{"formula": "Al1 Mg1 Pt2", "sg": "P4/mmm", "case": "(110) surface plane, 6.1 Å film", "xc": "optB88-vdW", "remark": "doubtful: it includes the strain energy of another functional's geometry", "surface energy [J/m^2]": 1.58}
{"formula": "Ba2V2O7 (barium divanadate)", "sg": "C2/m", "case": "(110) surface plane, 18.5 Å film", "xc": "LDA", "remark": "doubtful: it includes the strain energy of another functional's geometry", "surface energy [J/m^2]": 0.50}
{"formula": "Au4 Bi1 Pd5", "sg": "P4/mmm", "case": "(110) surface plane, 4.7 Å film", "xc": "SevenNet-l3i5 (machine-learned potential)", "surface energy [J/m^2]": 0.77}
{"formula": "TiAl (titanium monoaluminide)", "sg": "Pmma", "case": "(010) surface plane, 5.8 Å film", "xc": "r²SCAN+D3(BJ)-ATM", "surface energy [J/m^2]": 1.91}
{"formula": "PdZnF6", "sg": "R-3", "case": "(11-20) surface, 7.5 Å film", "xc": "r²SCAN+D3(BJ)", "surface energy [J/m^2]": 0.91}
{"formula": "C2 Ta1 Zr1", "sg": "Pmmn", "case": "(010) surface plane, 9.1 Å film", "xc": "mBEEF", "surface energy [J/m^2]": 1.28}
{"formula": "RbK2I3", "sg": "Immm", "case": "(100) surface, 10.0 Å film", "xc": "LDA", "remark": "doubtful: it includes the strain energy of another functional's geometry", "surface energy [J/m^2]": 0.22}
{"formula": "perovskite zinc metagermanate", "sg": "Pnma", "case": "(100) surface plane, 5.1 Å film", "xc": "r²SCAN+SOC", "remark": "doubtful: it includes the strain energy of another functional's geometry", "surface energy [J/m^2]": 1.11}
{"formula": "F6 Fr2 Lu1 Rb1", "sg": "Fm-3m", "case": "(110) surface plane, 6.8 Å film", "xc": "PBEsol", "surface energy [J/m^2]": 0.22}
{"formula": "LaNiCu2", "sg": "P-1", "case": "(110) surface, 12.1 Å film", "xc": "MACE-MPA-0 (machine-learned potential)", "surface energy [J/m^2]": 0.98}
{"formula": "MgSnZn2O4", "sg": "Cm", "case": "(010) surface, 5.0 Å film", "xc": "SG4", "remark": "doubtful: it includes the strain energy of another functional's geometry", "surface energy [J/m^2]": 0.58}
{"formula": "double perovskite Ca2CoTeO6", "case": "(010) surface plane, 11.2 Å film", "xc": "r2SCAN", "surface energy [J/m^2]": 1.18}
{"formula": "monoclinic Sr2ScSbO6", "case": "(010) surface plane, 11.4 Å film", "xc": "r2SCAN", "surface energy [J/m^2]": 1.50}
{"formula": "In5 Pd6 Zn1", "sg": "C2/m", "case": "(010) surface plane, 20.5 Å film", "xc": "PBEsol", "surface energy [J/m^2]": 0.93}
{"formula": "Mo2GaC MAX phase", "case": "(10-10) surface plane, 13.1 Å film", "xc": "HSE06", "remark": "doubtful: it includes the strain energy of another functional's geometry", "surface energy [J/m^2]": 2.84}
{"formula": "CrRu2", "sg": "Pnma", "case": "(100) surface, 7.7 Å film", "xc": "PBEsol", "surface energy [J/m^2]": 3.31}
{"formula": "Hf2C", "sg": "R-3m", "case": "(11-20) surface, 6.5 Å film", "xc": "mBEEF", "remark": "doubtful: it includes the strain energy of another functional's geometry", "surface energy [J/m^2]": 2.73}
{"formula": "Mg1 N1 Sc2", "sg": "P63/mmc", "case": "(11-20) surface plane, 8.0 Å film", "xc": "PET-OMat-S (machine-learned potential)", "surface energy [J/m^2]": 1.13}
{"formula": "Mg1 Se3 Zn2", "sg": "I-4m2", "case": "(100) surface plane, 10.1 Å film", "xc": "LDA", "remark": "doubtful: it includes the strain energy of another functional's geometry", "surface energy [J/m^2]": 0.52}
{"formula": "Sc2RuPd", "sg": "P4/mmm", "case": "(110) surface, 9.1 Å film", "xc": "HSE06", "remark": "doubtful: it includes the strain energy of another functional's geometry", "surface energy [J/m^2]": 1.88}
{"formula": "ordered HfSb0.25As0.5P0.25", "sg": "P-6m2", "case": "(11-20) surface plane, 5.6 Å film", "xc": "MACE-MPA-0 (machine-learned potential)", "surface energy [J/m^2]": 1.31}
{"formula": "Mg1 Pd5 Zn2", "sg": "I4/mmm", "case": "(100) surface plane, 10.2 Å film", "xc": "vdW-DF-C09", "remark": "doubtful: it includes the strain energy of another functional's geometry", "surface energy [J/m^2]": 1.92}
{"formula": "Cu1 Ge2 Mg3 Y3", "sg": "P-62m", "case": "(10-10) surface plane, 12.4 Å film", "xc": "r2SCAN", "surface energy [J/m^2]": 1.30}
{"formula": "Cd1 Cl6 In1 Rb1", "sg": "P312", "case": "(11-20) surface plane, 10.0 Å film", "xc": "HSE06", "surface energy [J/m^2]": 0.15}